transition-state theory on r2SCAN+rVV10 gives the reaction O-H* + acetone → O-(acetone·H)* on amorphous HfO₂ with 6.7×10¹⁴ OH/cm² (1.19 nm² slab cell, gas phase at 10 Pa) (remark: this method missed its lab check on sticking probabilities; a lower path may exist; includes a surface proton's move; one patch of a glass that a learned potential made; the product can fall back, so it assumes a further step that takes 1 s; with estimated vibrations) a log10 of the net rate per site in s⁻¹, ignoring competing reactions (150 °C) of -9.3, a log10 of the net rate per site in s⁻¹, ignoring competing reactions (250 °C) of -10.5, a log10 of the net rate per site in s⁻¹, ignoring competing reactions (350 °C) of -11.2 and a log10 of the net rate per site in s⁻¹, ignoring competing reactions (450 °C) of -11.8.